First-principles data

formula  space group  case  functional  remark  result
TaN  No. 225  randomly distributed substitutional Al on Ta sites, 12.0 per 100 lattice sites, or 24% of the Ta sites  DFT (PBEsol)  the perfect host distorts too  typical distance from Al to the nearest Al 2.91 Å; typical distance from Al to the nearest Ta 3.03 Å; typical distance from Al to the nearest N 1.97 Å; typical distance from Ta to the nearest Ta 2.85 Å; typical distance from Ta to the nearest N 2.14 Å; typical distance from N to the nearest N 2.80 Å
elementary step Al(CH₂CHCH₂)(C₂H₅)* → Al(C₂H₅)* + CH₂CHCH₂* on RhAl(110) with mixed Al/Rh termination  -  -  rev-vdW-DF2  this method missed its lab check; a bond is so stretched that an adsorbate may be little more than its pieces  activation barrier from the adsorbed reactant 0.22 eV
an N dangling bond (backed by three Ga) near the interface of HfO2 on GaN(0001)  -  1.1 Å into the GaN from interface 2, the N face, (000-1), of GaN against HfO2, total charge 0, reaction: N• + H2 → N-H + H  r2SCAN meta-GGA  one path at one site in one model; the start is hardly a minimum; the released atom ends up bonded, not free; only H's modes are counted; not checked against measurements  zero-point correction to the forward barrier (with hydrogen) -0.063 eV; zero-point correction to the forward barrier (with deuterium) -0.045 eV; zero-point correction to the reverse barrier (with hydrogen) -0.096 eV; zero-point correction to the reverse barrier (with deuterium) -0.068 eV; zero-point correction to the reaction energy (with hydrogen) 0.033 eV; zero-point correction to the reaction energy (with deuterium) 0.023 eV
isolated Xe⁰–Re⁰ atom pair  -  lowest electronic state found, relative to the separate atoms  scalar-relativistic CCSD(T)  not checked against measurements; lacks spin-orbit coupling, which matters here  interaction energy (3.25 Å apart) 0.234 eV; interaction energy (3.5 Å apart) 0.102 eV; interaction energy (3.75 Å apart) 0.031 eV
α-quartz SiO₂  -  Hf_Si–Oᵢ center, charge -1, spin 1/2, about C1 symmetry, nucleus: Si with 5 O at 1.65 to 1.79 Å, 1.79 Å from the atom with the most spin  DD-PBE0 on HSE06 geometries  the isotropic part lacks core polarization  isotropic ²⁹Si hyperfine coupling a 52.6 MHz; axial ²⁹Si hyperfine coupling b (A∥ = a + 2b) -1.58 MHz
aqueous cleavage of the Si-Si bond of SiH3-SiH3 (a cluster model of silicon) by HO2⁻ (keeping its O-O bond)  -  3 further explicit waters, etchant at 1 mol/L, associative path  LC-ωPBE-D3(BJ)/SMD//B3LYP-D4  this method missed its lab check  Gibbs energy of the reactant complex relative to the separated reactants (25 °C) 29.5 kJ/mol; Gibbs energy of the first transition state relative to the separated reactants (Si-O forms, 25 °C) 33.2 kJ/mol; Gibbs energy of the first intermediate relative to the separated reactants (adduct, 25 °C) 26.3 kJ/mol; Gibbs energy of the second intermediate relative to the separated reactants (with the bond broken and a new group on the center, 25 °C) 65.6 kJ/mol; Gibbs energy of the third transition state relative to the separated reactants (2 H transfers, 25 °C) 75.2 kJ/mol; Gibbs energy of the product complex relative to the separated reactants (25 °C) -54.3 kJ/mol
gaseous TaCl2I  -  name: dichloroiodotantalum  B2GP-PLYP-D3(BJ)//ωB97X-D3(BJ)  not checked against measurements; a ground state's spin is unsure; probably a little low, as the bonds to iodine come out too short  vertical electron affinity 1.26 eV
excess Ni atom in non-crystalline Si₃N₄  -  charge 0, mean over cells  DD-PBE0 on r2SCAN geometries  not checked against measurements; a learned potential made the glass; charge or spin leaves the guest in some cells; the guest binds to a flaw of the glass in some cells  barrier to migrate 10 Å from its lowest site 2.47 eV
amorphous InGaZnO_x (In/Ga/Zn molar ratio 1/4/1)  -  In atom (bonded to 6 O; 2.70 Å from the defect) at interstitial H (charge -1; as a hydroxyl; nearest metals Ga at 2.6 Å, In at 2.7 Å, In at 2.8 Å, In at 2.9 Å and Zn at 2.9 Å)  r2SCAN meta-GGA  such values missed their lab check, which had only other elements; a learned potential made the glass; metals trap two of the electrons, and in HSE06 such forms are almost never as stable as charge +1; includes a lasting rearrangement of the glass  quadrupole coupling C_Q of ¹¹⁵In -173 MHz; field-gradient asymmetry η 0.53
Ni₂Al₃  No. 164  randomly distributed substitutional Ni on Al sites, 3.0 per 100 lattice sites, or 5% of the Al sites, atoms at rest, averaged over directions  LDA + Kubo-Greenwood on PBEsol geometries  not checked against measurements; over 15% unsure, as the sampled cells differ  residual resistivity 36.8 μΩ cm; residual resistivity per defect concentration 12 μΩ cm per % of sites
BOH(ads) → OH(ads) + B(ads) on the Ru(0001) surface  -  -  optB88-vdW//rev-vdW-DF2  not checked against measurements  reaction energy (each species adsorbed separately) 1.05 eV
4H-SiC  -  V_C–V_C center, on the quasi-cubic site of C and the quasi-cubic site of C, net spin 0 μB at charge 0 and 1 μB at charge -1  HSE06 hybrid DFT  such values missed their lab check  emission width at 0 K (hole capture at charge -1) 0.37 eV
the aqueous cleavage of the Ge-Si bond of GeH2(SiH3)-SiH3 (a cluster model of SiGe) by NH2O⁻  -  3 further explicit waters, etchant at 1 mol/L, direct path with no adduct  ωB97M-V/SMD//B3LYP-D4  this method missed its lab check; no saddle was found, so a constrained structure stands in for it  electronic energy of the first transition state relative to the separated reactants (Ge-O forms and Ge-Si breaks) 57.5 kJ/mol
Σ3 [1-10](111) symmetric tilt grain boundary in NiAl of CsCl type, doped with C on an interstitial site  -  one solute atom per 0.57 nm²  r2SCAN meta-GGA  not checked against measurements  Rice-Wang change in the work of separation per solute atom (negative if embrittling) (solute at its most stable site on either fracture surface) -0.23 eV; change in the work of separation per area (solute at its most stable site on either fracture surface) -0.06 J/m²; free-surface segregation energy from an interstitial site in bulk NiAl (negative if bound) (solute at its most stable site on either fracture surface) -1.55 eV
2H-WS₂  No. 194  N_S, 2H polytype, at the measured lattice, charge -1, atom: S with 3 W at 2.41 to 2.42 Å and 1 N at 2.76 Å, 2.8 Å from the defect  r2SCAN ΔSCF  such values missed their lab check, which had only other elements  core-level S 2p binding-energy shift (relative to the perfect crystal) -0.64 eV; initial-state part of the S 2p shift (relative to the perfect crystal) -0.60 eV; final-state (screening) part of the S 2p shift (relative to the perfect crystal) -0.04 eV
m-Hf₀.₅Zr₀.₅O₂ (space group P21/c) with substitutional Al at 6.25% and Si at 3.12% of cation sites plus charge-compensating vacancies at 1.56% of O sites  -  stress-free, one quasi-random Zr15Hf14Al2SiO63 cell  DFT (PBEsol)  not checked against measurements  mean optical permittivity 4.94